formula & system & functional & remark & result \\
\hline
pristine (-111) facet of m-HfO2 & C atom (bonded to 3 H and C; one of 2 alike) of intact adsorbed Ru(EtCp)2, adsorption density 0.76 nm⁻² & r2SCAN ΔSCF on r2SCAN+rVV10 geometries & not checked against measurements & core-level C 1s binding-energy shift (relative to C bonded to 3 H and C in gaseous Ru(EtCp)2) 0.03 eV; initial-state part of the C 1s shift (relative to C bonded to 3 H and C in gaseous Ru(EtCp)2) 0.87 eV; final-state (screening) part of the C 1s shift (relative to C bonded to 3 H and C in gaseous Ru(EtCp)2) -0.84 eV \\
clean NiSi(010) (Pnma setting, b the shortest axis) & C atom (in CH3; bonded to 3 H, and to Si of the surface) of reacted Pt(MeCp)Me3 (split into C8H13Pt (on Si) and CH3 (on Si)), adsorption density 0.89 nm⁻² & PBEsol ΔSCF on r2SCAN+rVV10 geometries & not checked against measurements; the thin slab distorts; the surface is metastable, as it has a lower form; other products may be lower & core-level C 1s binding-energy shift (relative to C bonded to 3 H and Pt in gaseous Pt(MeCp)Me3, after adding the adsorbate-free surface's work function) -0.95 eV \\
clean Si(100)-p(2×2) with buckled dimers & C atom (bonded to 2 H, O and C; C-O 1.50 Å, C-C 1.50 Å) of intact adsorbed Si(OEt)4, adsorption density 0.85 nm⁻² & HSE06 ΔSCF on r2SCAN+rVV10 geometries & not checked against measurements; at best metastable, as a reacted form is lower; less sure, as electrons probably drifted into a level that the hole pulls down & core-level C 1s binding-energy shift (relative to C bonded to 2 H, O and C in gaseous Si(OEt)4) 0.05 eV \\
Ru(0001)-p(2×2)-O (θ = 1/4, hcp sites) & C atom (bonded to 3 C) of intact adsorbed Pt(MeCp)Me3, adsorption density 0.99 nm⁻² & PBEsol ΔSCF on r2SCAN+rVV10 geometries & not checked against measurements; partly dissociated, with a bond stretched by over 18% & core-level C 1s binding-energy shift (relative to C bonded to 3 C and Pt in gaseous Pt(MeCp)Me3, after adding the adsorbate-free surface's work function) -1.59 eV \\
Ir(111), with a quarter layer of O in fcc hollows (2×2) & C atom (bonded to 2 H, and to 3 Ir of the surface) of intact adsorbed CH2, coverage 0.98 per nm² & RPBE ΔSCF on r2SCAN+rVV10 geometries & not checked against measurements; partly dissociated, with a bond stretched by over 18%; at best metastable, as a reacted form is lower & core-level C 1s binding-energy shift (relative to C bonded to 4 H in gaseous CH4, after adding the adsorbate-free surface's work function) -1.07 eV \\
(0001) surface of β-Si3N4 with NH2 and NH coverages of 6.0 and 6.0 nm⁻² & C atom (in C4H14HfN3; bonded to 3 H and N; one of 4 alike) of the adsorbed product of the step N-Hf(NMe2)3* + NH3 → N-Hf(NH2)(NMe2)2* + HNMe2 (earlier: Hf(NMe2)4 binds at N-H and loses NMe2 as HNMe2), adsorption density 0.67 nm⁻² & r2SCAN ΔSCF on r2SCAN+rVV10 geometries & not checked against measurements; the product may have lower forms & core-level C 1s binding-energy shift (relative to C bonded to 3 H and N in gaseous Hf(NMe2)4) -1.79 eV; initial-state part of the C 1s shift (relative to C bonded to 3 H and N in gaseous Hf(NMe2)4) -1.02 eV; final-state (screening) part of the C 1s shift (relative to C bonded to 3 H and N in gaseous Hf(NMe2)4) -0.77 eV \\
cubic diamond (carbon) & Si_C-H_i associate, charge +1, atom: C with 3 C at 1.52 Å and 1 Si at 1.72 Å, 1.7 Å from the defect & HSE06 ΔSCF on r2SCAN geometries & such values missed their lab check & core-level C 1s binding-energy shift (relative to the perfect crystal) -0.57 eV \\
Al2O3(0001) (α phase, clean surface) & C atom (in CH3; bonded to 3 H, and to Al of the surface) of reacted SiMe3(OMe) (split into C3H9OSi (on Al and O) and CH3 (on Al)), adsorption density 0.73 nm⁻² & r2SCAN ΔSCF on r2SCAN+rVV10 geometries & not checked against measurements; other products may be lower & core-level C 1s binding-energy shift (relative to C bonded to 3 H and Si in gaseous SiMe3(OMe)) -1.75 eV; initial-state part of the C 1s shift (relative to C bonded to 3 H and Si in gaseous SiMe3(OMe)) -0.73 eV; final-state (screening) part of the C 1s shift (relative to C bonded to 3 H and Si in gaseous SiMe3(OMe)) -1.02 eV \\
adsorbate-free CoSi2(111) cut to expose an intact Si-Co-Si sandwich layer & C atom (in C6H18N3Sn; bonded to 3 H and N; one of 6 alike) of reacted Sn(NMe2)4 (split into C6H18N3Sn (on Co and Si) and C2H6N (on Si)), adsorption density 0.91 nm⁻² & PBEsol ΔSCF on r2SCAN+rVV10 geometries & not checked against measurements; other products may be lower & core-level C 1s binding-energy shift (relative to C bonded to 3 H and N in gaseous Sn(NMe2)4, after adding the adsorbate-free surface's work function) -0.19 eV \\
bare NiAl(110) & C atom (in CH3; bonded to 3 H, and to Al and 2 Ni of the surface) of reacted InMe3 (split into C2H6In (on Al and Ni) and CH3 (on Al and Ni)), coverage 1.08 per nm² & r2SCAN ΔSCF on r2SCAN+rVV10 geometries & not checked against measurements; other products may be lower & core-level C 1s binding-energy shift (relative to C bonded to 3 H and In in gaseous InMe3, after adding the adsorbate-free surface's work function) -0.50 eV; initial-state part of the C 1s shift (relative to C bonded to 3 H and In in gaseous InMe3, after adding the adsorbate-free surface's work function) 2.21 eV; final-state (screening) part of the C 1s shift (relative to C bonded to 3 H and In in gaseous InMe3, after adding the adsorbate-free surface's work function) -2.71 eV \\
amorphous SiO2 bearing 4.1 silicon-bound CH3 groups per square nanometer & C atom (in a molecule with no bond to the surface; bonded to H and 2 N) of intact adsorbed imidazole, adsorption density 0.69 nm⁻² & PBEsol ΔSCF on r2SCAN+rVV10 geometries & not checked against measurements; one small patch, and a learned potential made the glass & core-level C 1s binding-energy shift (relative to C bonded to H and 2 N in gaseous imidazole) -1.45 eV \\
adsorbate-free Mo(110) & C atom (bonded to O and 2 C, and to Mo of the surface; C-O 1.46 Å, C-C 1.47 to 1.50 Å, C-surface Mo 2.16 Å) of intact adsorbed hexafluoroacetylacetone (enol), adsorption density 0.89 nm⁻² & PBEsol ΔSCF on r2SCAN+rVV10 geometries & not checked against measurements & core-level C 1s binding-energy shift (relative to C bonded to O and 2 C in gaseous Hhfac, 1.31, 1.36 and 1.52 Å from its heavy neighbours, after adding the adsorbate-free surface's work function) -3.40 eV \\
amorphous InGaZnO4 with a surface OH density of 6.9 nm⁻² & C atom (bonded to 3 H and Si; one of 3 alike) of intact adsorbed SiMe3Cl, adsorption density 0.86 nm⁻² & PBEsol ΔSCF on r2SCAN+rVV10 geometries & not checked against measurements; one small patch, and a learned potential made the glass; the surface is metastable, as it has a lower form; partly dissociated, with a bond stretched by over 18%; at best metastable, as a reacted form is lower & core-level C 1s binding-energy shift (relative to C bonded to 3 H and Si in gaseous SiMe3Cl) -1.49 eV \\
(100)-oriented Si0.5Ge0.5 in the 2×1 dimer reconstruction with one chemisorbed H at every dimer atom & C atom (in C5H9O2; bonded to H and 2 C) of reacted acetylacetone (enol) (turned into C5H9O2 (with H from the slab, on Si)), adsorption density 0.82 nm⁻² & PBEsol ΔSCF on r2SCAN+rVV10 geometries & not checked against measurements; one random arrangement of the alloy; other products may be lower & core-level C 1s binding-energy shift (relative to C bonded to H and 2 C in gaseous Hacac) -1.83 eV \\
(10-10) surface of AlN with one NH2 group bound to each outermost aluminum atom and one hydrogen atom to each outermost nitrogen atom & C atom (in C4H10AlO; bonded to 3 H and Al) of the adsorbed product of the step N-H* + AlMe2(OiPr) → N-AlMe(OiPr)* + CH4, adsorption density 1.08 nm⁻² & HSE06 ΔSCF on r2SCAN+rVV10 geometries & not checked against measurements; the product may have lower forms & core-level C 1s binding-energy shift (relative to C bonded to 3 H and Al in gaseous AlMe2(OiPr)) -1.67 eV \\
TiSi2(001) (Strukturbericht C54, clean surface) & C atom (bonded to 3 F and C; C-F 1.34 to 1.35 Å, C-C 1.52 Å) of intact adsorbed hexafluoroacetylacetone (enol), adsorption density 0.64 nm⁻² & PBEsol ΔSCF on r2SCAN+rVV10 geometries & not checked against measurements; the thin slab distorts; the surface is metastable, as it has a lower form & core-level C 1s binding-energy shift (relative to C bonded to 3 F and C in gaseous Hhfac, 1.32, 1.34, 1.35 and 1.54 Å from its heavy neighbours, after adding the adsorbate-free surface's work function) -2.57 eV \\